First-principles data

Cl-terminated Si(001)-(2×1) under +1.5% in-plane strain, reaction H(g) + Cl* → HCl(g) (abstraction by a radical) at a surface Si atom, surface supercell of 2.44 nm² | transition-state theory on r2SCAN+rVV10 (remark: this method missed its lab check on barriers) | log10 of the rate of crossing the barrier in s⁻¹ (from the gas at 1 Torr, per free site, 400 °C) 4.6 | log10 of the rate of crossing the barrier in s⁻¹ (from the gas at 1 Torr, per free site, 600 °C) 4.9 | log10 of the rate of crossing the barrier in s⁻¹ (from the gas at 1 Torr, per free site, 800 °C) 5.2 | log10 of the rate of crossing the barrier in s⁻¹ (from the gas at 1 Torr, per free site, 1000 °C) 5.4
a-SiO2 slab with a trimethylsilyloxy surface density of 2.1/nm² and a surface OH density of 2.1/nm², etch step (*O)3Si(OSi(CH3)3) + HF(g) → (*O)3SiF + Si(CH3)3(OH)(g) (HF replacing OSi(CH3)3), scission of the 1.59 Å bond at the Si with starting Si-O bonds of 1.59, 1.61, 1.65 and 1.65 Å, in-plane cell area 1.45 nm² | transition-state theory on HSE06-D3(BJ)//r2SCAN+rVV10 with a ωB97M-V cluster correction (remark: r2SCAN+rVV10 missed its lab check on barriers; one patch of a glass that a learned potential made; one site of one small amorphous model) | log10 of the rate of crossing the barrier in s⁻¹ (from the gas at 1 Torr, per free site, 25 °C) -9.9 | log10 of the rate of crossing the barrier in s⁻¹ (from the gas at 1 Torr, per free site, 250 °C) -4.5 | log10 of the rate of crossing the barrier in s⁻¹ (from the gas at 1 Torr, per free site, 600 °C) -1.6 | log10 of the rate constant of crossing the barrier in s⁻¹ (from the adsorbed state, 25 °C) -6.0 | log10 of the rate constant of crossing the barrier in s⁻¹ (from the adsorbed state, 250 °C) 2.1 | log10 of the rate constant of crossing the barrier in s⁻¹ (from the adsorbed state, 600 °C) 6.4